Calculated properties

| Crystal | Symmetry | lab value | Functional | Result |
|---|---|---|---|---|
| ordered W₀.₅Mo₀.₅O₃ | Pmc2₁ | - | r²SCAN+rVV10 | volumetric mass density 6.35 g/cm3; energy above the convex hull of competing phases 48 meV per atom; cohesive energy per atom 6.10 eV/atom |
| uranium nitride bromide | Cmme | - | r²SCAN+rVV10 | volumetric mass density 8.81 g/cm3; energy above the convex hull of competing phases -114 meV per atom; cohesive energy per atom 5.93 eV/atom; DOS(E_F) 0.58 per eV per atom |
| GaInBa | P6₃/mmc | - | r2SCAN meta-GGA | volumetric mass density 5.46 g/cm3; energy above the convex hull of competing phases 48 meV per atom; cohesive energy per atom 2.99 eV/atom; DOS(E_F) 0.54 per eV per atom |
| Mg₇LaNaAs₆ | P312 | - | r2SCAN meta-GGA | volumetric mass density 3.74 g/cm3; energy above the convex hull of competing phases 6 meV per atom; cohesive energy per atom 3.21 eV/atom |
| FePS3 | P-1 | FePS3 (C2/m): density 3.1 g/cm³ (X-ray density, X-ray diffraction) | r²SCAN+rVV10 | volumetric mass density 3.16 g/cm3; energy above the convex hull of competing phases 9 meV per atom; cohesive energy per atom 3.96 eV/atom |
| Tl₄Cs₂Se₃ | C2/m | - | r²SCAN+rVV10 | volumetric mass density 6.69 g/cm3; energy above the convex hull of competing phases 33 meV per atom; cohesive energy per atom 2.86 eV/atom |
| AlRbH₄ | I4₁/amd | - | r²SCAN+rVV10 | volumetric mass density 1.99 g/cm3; energy above the convex hull of competing phases -11 meV per atom; cohesive energy per atom 2.60 eV/atom |
| angelellite (Fe₄O₁₁As₂) | - | density 4.867 g/cm³ (angelellite) | r²SCAN+U | volumetric mass density 4.78 g/cm3; energy above the convex hull of competing phases -1 meV per atom |
| SrGeN₂ | C2/c | - | r2SCAN meta-GGA | volumetric mass density 4.78 g/cm3; energy above the convex hull of competing phases 183 meV per atom; cohesive energy per atom 4.36 eV/atom |
| zircon-type lutetium orthovanadate | - | density 6.23 g/cm³ (zircon type) | r2SCAN meta-GGA | volumetric mass density 6.26 g/cm3; energy above the convex hull of competing phases -206 meV per atom; cohesive energy per atom 6.61 eV/atom |
| InSCl | R3m | - | r²SCAN+rVV10 | volumetric mass density 4.11 g/cm3; energy above the convex hull of competing phases 18 meV per atom; cohesive energy per atom 3.41 eV/atom |
| FeSr₄O₅ | Pmmm | - | r²SCAN+rVV10 | volumetric mass density 5.14 g/cm3; energy above the convex hull of competing phases 38 meV per atom; cohesive energy per atom 5.43 eV/atom |
| YbCsI₃ | Pnma | - | DFT (PBE) | volumetric mass density 4.84 g/cm3; energy above the convex hull of competing phases 8 meV per atom; cohesive energy per atom 2.81 eV/atom |
| BiInNi₄Lu₂ | P4/mmm | - | r2SCAN meta-GGA | volumetric mass density 11.43 g/cm3; energy above the convex hull of competing phases 184 meV per atom; cohesive energy per atom 4.33 eV/atom; DOS(E_F) 0.46 per eV per atom |
| C4S4Cl2 | P1 | - | rev-vdW-DF2 | volumetric mass density 2.07 g/cm3; energy above the convex hull of competing phases 309 meV per atom |
| Mg₃PoSe₂ | P6₃/mmc | - | r²SCAN+rVV10 | volumetric mass density 5.32 g/cm3; energy above the convex hull of competing phases 64 meV per atom; cohesive energy per atom 3.38 eV/atom |